When LuRh3C (Pm-3m) is calculated with HSE06+SOC, the σ/τ at zero doping and T = 300 K is 42 ×10¹⁸ per Ω m s, the σ/τ at zero doping and T = 600 K is 45 ×10¹⁸ per Ω m s and the σ/τ at zero doping and T = 900 K is 51 ×10¹⁸ per Ω m s.
When In5SnSb3Te (No. 1) is calculated with HSE06+SOC, the σ/τ at zero doping and T = 300 K is 0.086 ×10¹⁸ per Ω m s, the σ/τ at zero doping and T = 600 K is 0.56 ×10¹⁸ per Ω m s and the σ/τ at zero doping and T = 900 K is 1.2 ×10¹⁸ per Ω m s.
We ran HSE06+SOC on GeSb2Se4 (No. 166) and found that its intrinsic electrical conductivity in the a direction divided by the relaxation time at room temperature is 0.0022 ×10¹⁸ per Ω m s, its intrinsic electrical conductivity in the a direction divided by the relaxation time at 600 K is 0.12 ×10¹⁸ per Ω m s, its intrinsic electrical conductivity in the a direction divided by the relaxation time at 900 K is 0.70 ×10¹⁸ per Ω m s, its ratio of c-axis electrical conductivity to relaxation time at room temperature without doping is 0.00095 ×10¹⁸ per Ω m s, its ratio of c-axis electrical conductivity to relaxation time at 600 K without doping is 0.044 ×10¹⁸ per Ω m s and its ratio of c-axis electrical conductivity to relaxation time at 900 K without doping is 0.25 ×10¹⁸ per Ω m s.
When CoSc7Cl12 (No. 148) is calculated with r2SCAN+SOC (remark: The undoped crystal's own electrons and holes change the coefficient by 10 μV/K or more up to 10¹⁹ per cm³ at 300 K, up to 10²¹ at 600 K and up to 10²¹ at 900 K, and the second set's often at heavier doping and lower temperature too. Those values hang on the gap, and on giving electrons and holes the same relaxation time. r2SCAN usually makes a gap too narrow. HSE06 gives these bands a gap of 0.65 eV), the σ/τ at zero doping and T = 300 K is 0.11 ×10¹⁸ per Ω m s, the σ/τ at zero doping and T = 600 K is 1.2 ×10¹⁸ per Ω m s and the σ/τ at zero doping and T = 900 K is 2.7 ×10¹⁸ per Ω m s.
We ran HSE06+SOC on B2 ZrZn and found that its σ/τ at zero doping and T = 300 K is 81 ×10¹⁸ per Ω m s, its σ/τ at zero doping and T = 600 K is 92 ×10¹⁸ per Ω m s and its σ/τ at zero doping and T = 900 K is 110 ×10¹⁸ per Ω m s.
When TiSnS3 (Pnma) is calculated with HSE06+SOC, the intrinsic electrical conductivity in the a direction divided by the relaxation time at 600 K is 0.0032 ×10¹⁸ per Ω m s, the intrinsic electrical conductivity in the a direction divided by the relaxation time at 900 K is 0.067 ×10¹⁸ per Ω m s, the conductivity-to-relaxation-time ratio (undoped, b direction, 600 K) is 0.0056 ×10¹⁸ per Ω m s, the conductivity-to-relaxation-time ratio (undoped, b direction, 900 K) is 0.14 ×10¹⁸ per Ω m s, the ratio of c-axis electrical conductivity to relaxation time at 600 K without doping is 0.0016 ×10¹⁸ per Ω m s and the ratio of c-axis electrical conductivity to relaxation time at 900 K without doping is 0.038 ×10¹⁸ per Ω m s.
We ran HSE06+SOC on BaSrMgP2 (No. 36) and found that its intrinsic electrical conductivity in the a direction divided by the relaxation time at 900 K is 0.00044 ×10¹⁸ per Ω m s, its conductivity-to-relaxation-time ratio (undoped, b direction, 900 K) is 0.00011 ×10¹⁸ per Ω m s and its ratio of c-axis electrical conductivity to relaxation time at 900 K without doping is 0.00019 ×10¹⁸ per Ω m s.
We ran HSE06+SOC on C16H8Cl2Cu2N4O2 (P-1) (remark: The electrons are so heavy that they may hop rather than move in bands, which the calculation assumes) and found that its conductivity-to-relaxation-time ratio (undoped, most conductive direction, 600 K) is 0.0059 ×10¹⁸ per Ω m s, its conductivity-to-relaxation-time ratio (undoped, most conductive direction, 900 K) is 0.12 ×10¹⁸ per Ω m s, its undoped σ/τ along the second-best conducting axis at 600 K is 0.0013 ×10¹⁸ per Ω m s, its undoped σ/τ along the second-best conducting axis at 900 K is 0.016 ×10¹⁸ per Ω m s, its σ/τ (no doping, third principal direction, T = 600 K) is 0.00050 ×10¹⁸ per Ω m s and its σ/τ (no doping, third principal direction, T = 900 K) is 0.0064 ×10¹⁸ per Ω m s.